DFT results

hydroxylated (101) face of α-cristobalite SiO2 with 4.9 OH nm⁻² present as single silanols, band of the Si-O stretch of O bonded to La and Si (the lower in wavenumber of 2 such; one mode per cell) at the reacting site after the step La-O-H* + Hf(NMe2)4 → La-O-Hf(NMe2)3* + HNMe2 (earlier: LaCp3 binds at O-H and loses Cp as CpH, then H2O replaces the grafted group's Cp with OH, releasing CpH (twice)), 1.6 nm² cell; GGA-PBEsol (remark: such values missed their lab check in r2SCAN+rVV10; another conformer than in r2SCAN+rVV10; other bonds also changed, which the equation doesn't show; the product may have lower forms); ω_harm 978 1/cm
hydroxylated m-HfO2(-111) surface (OH coverage: 2.3 nm⁻² terminal, 2.3 nm⁻² bridging), band of the torsion of OH bonded to Hf (mixed with the Hf-O stretch of OH bonded to Hf; one mode per cell) at the reacting site before the step O-H* + InMe3 → O-InMe2* + CH4, 1.3 nm² cell; r²SCAN+rVV10 (remark: such values missed their lab check in r2SCAN+rVV10); ω_harm 533 1/cm